Simulation summary

We ran rev-vdW-DF2 on the sublimation Cd2(C12H28NP2Se2)2(Me)2(s) → Cd2(C12H28NP2Se2)2(Me)2(g) (C12H28NP2Se2 has SMILES CC(C)P(=[Se])(N=P([Se-])(C(C)C)C(C)C)C(C)C) (crystalline molecular solid, P-1 symmetry, primitive-cell Z = 1) (remark: this method missed its lab check on differences between like compounds; this functional's sublimation energies depend on the pseudopotentials) and found that its static energy of sublimation ΔE_sub, phonons and molecular vibrations excluded is 244.0 kJ/mol, its latent heat of sublimation at 298 K is 241.0 kJ/mol, its static sublimation energy without molecular relaxation is 253.5 kJ/mol and its ΔE_relax (isolated molecule, crystal geometry → optimized geometry) is -9.5 kJ/mol.
When solid BiGa(tBu)3(Et)3 (molecular solid, P21/c, 4 f.u. per primitive cell) is calculated with r2SCAN+rVV10//rev-vdW-DF2 (remark: the same calculation in rev-vdW-DF2 missed its lab check on differences between like compounds), the static energy of sublimation ΔE_sub, phonons and molecular vibrations excluded is 127.1 kJ/mol and the heat of sublimation at 298 K (approximated as static energy − 2RT) is 122.2 kJ/mol.
We ran rev-vdW-DF2 on the sublimation 1/2 Bi2(Et)4(s) → BiC4H10(g) (molecular solid, P21/c, 2 f.u. per primitive cell) (remark: this method missed its lab check on differences between like compounds; this functional's sublimation energies depend on the pseudopotentials) and found that its static energy of sublimation ΔE_sub, phonons and molecular vibrations excluded is 139.5 kJ/mol and its latent heat of sublimation at 298 K is 134.8 kJ/mol.
When solid Os(C7H7O)(C5H5) (C7H7O has SMILES CC([O-])=C1C=CC=C1) (hypothetical molecular crystal isostructural with its ruthenium counterpart, space group P21/c, 4 formula units per primitive cell) is calculated with rev-vdW-DF2 (remark: this method missed its lab check on differences between like compounds; this functional's sublimation energies depend on the pseudopotentials), the static energy of sublimation ΔE_sub, phonons and molecular vibrations excluded is 115.8 kJ/mol, the latent heat of sublimation at 298 K is 109.5 kJ/mol, the static sublimation energy without molecular relaxation is 120.2 kJ/mol and the ΔE_relax (isolated molecule, crystal geometry → optimized geometry) is -4.4 kJ/mol.
We ran PBE0-D4//rev-vdW-DF2 on solid Tb(bipy)(hfac)3 (molecular crystal, space group P-1, 4 formula units per primitive cell, an ordered model of a disordered crystal) (remark: the same calculation in rev-vdW-DF2 missed its lab check on differences between like compounds) and found that its static energy of sublimation ΔE_sub, phonons and molecular vibrations excluded is 144.2 kJ/mol, its heat of sublimation at 298 K (approximated as static energy − 2RT) is 139.2 kJ/mol and its D4 dispersion correction to the static sublimation energy is 173.2 kJ/mol.
When solid Lu(C14H26NO2)3 (C14H26NO2 has SMILES COCCN=C(C=C([O-])C(C)(C)C)C(C)(C)C) (molecular crystal, space group P21/c, 4 formula units per primitive cell, hypothetical packing copied from the Er analogue) is calculated with PBE0-D4//rev-vdW-DF2 (remark: the same calculation in rev-vdW-DF2 missed its lab check on differences between like compounds), the static energy of sublimation ΔE_sub, phonons and molecular vibrations excluded is 150.8 kJ/mol, the heat of sublimation at 298 K (approximated as static energy − 2RT) is 145.9 kJ/mol and the D4 dispersion correction to the static sublimation energy is 186.2 kJ/mol.
When the sublimation 1/2 Fe2(ptac)4(OEt)2(s) → FeC18F6H25O5(g) (crystalline molecular solid, P-1 symmetry, primitive-cell Z = 1) is calculated with PBE0-D4//rev-vdW-DF2 (remark: the same calculation in rev-vdW-DF2 missed its lab check on differences between like compounds), the static energy of sublimation ΔE_sub, phonons and molecular vibrations excluded is 155.7 kJ/mol and the heat of sublimation at 298 K (approximated as static energy − 2RT) is 150.7 kJ/mol.
When solid Gd(C13H28N3)(C5H5)2 (C13H28N3 has SMILES CC(C)N=C([N-]C(C)C)N(C(C)C)C(C)C) (hypothetical molecular crystal isostructural with its yttrium counterpart, space group P21/c, 4 formula units per primitive cell) is calculated with r2SCAN+rVV10//rev-vdW-DF2 (remark: the same calculation in rev-vdW-DF2 missed its lab check on differences between like compounds), the static energy of sublimation ΔE_sub, phonons and molecular vibrations excluded is 147.4 kJ/mol and the heat of sublimation at 298 K (approximated as static energy − 2RT) is 142.5 kJ/mol.
When solid Fe(C14H15)(C5Me5) (C14H15 has SMILES Cc1c2c(c(C)[c-]3cccc13)CCC2) (molecular solid, P-1, 2 f.u. per primitive cell) is calculated with r2SCAN-D4//rev-vdW-DF2 (remark: the same calculation in rev-vdW-DF2 missed its lab check on differences between like compounds), the static energy of sublimation ΔE_sub, phonons and molecular vibrations excluded is 121.0 kJ/mol, the latent heat of sublimation at 298 K is 116.4 kJ/mol and the D4 dispersion correction to the static sublimation energy is 85.2 kJ/mol.
We ran rev-vdW-DF2 on solid Pb(C12H28NP2Te2)2 (C12H28NP2Te2 has SMILES CC(C)P(=[Te])(N=P([Te-])(C(C)C)C(C)C)C(C)C) (molecular crystal, space group C2/c, 4 formula units per primitive cell) (remark: this method missed its lab check on differences between like compounds; this functional's sublimation energies depend on the pseudopotentials) and found that its static energy of sublimation ΔE_sub, phonons and molecular vibrations excluded is 233.5 kJ/mol, its heat of sublimation at 298 K (approximated as static energy − 2RT) is 228.6 kJ/mol, its static sublimation energy without molecular relaxation is 263.7 kJ/mol and its ΔE_relax (isolated molecule, crystal geometry → optimized geometry) is -30.2 kJ/mol.
We ran rev-vdW-DF2 on solid La(thd)3(C7H10N2) (C7H10N2 has SMILES CN(C)c1ccncc1) (molecular crystal, s.g. P21, 2 f.u. per primitive cell, hypothetical, samarium-analogue packing) (remark: this method missed its lab check on differences between like compounds; this functional's sublimation energies depend on the pseudopotentials) and found that its static energy of sublimation ΔE_sub, phonons and molecular vibrations excluded is 224.6 kJ/mol, its heat of sublimation at 298 K (approximated as static energy − 2RT) is 219.7 kJ/mol, its static sublimation energy without molecular relaxation is 245.9 kJ/mol and its ΔE_relax (isolated molecule, crystal geometry → optimized geometry) is -21.3 kJ/mol.
We ran PBE0-D4//rev-vdW-DF2 on the sublimation 1/2 Ti2(C8H14NO2)2(OiPr)6(s) → TiC17H35NO5(g) (C8H14NO2 has SMILES COCCN=C(C)C=C(C)[O-]) (hypothetical P-1 molecular crystal with the packing of its Zr counterpart, primitive cell with Z = 1) (remark: the same calculation in rev-vdW-DF2 missed its lab check on differences between like compounds) and found that its static energy of sublimation ΔE_sub, phonons and molecular vibrations excluded is 103.1 kJ/mol and its latent heat of sublimation at 298 K is 98.2 kJ/mol.